DFT results

## baddeleyite (ZrO₂), silver-for-zirconium substitution (Ag_Zr), 1-in-8 replacement
DFT-PBEsol results
net spin moment of the cell: 1 μB
largest spin moment on one atom: 0.298 μB

## matlockite-type BaFI (P4/nmm, tetragonal), neutral vacancy on the iodine sublattice (V_I), supercell size: 24 atoms
DFT-r2SCAN results
remark: doubtful
net spin moment of the cell: 0.999 μB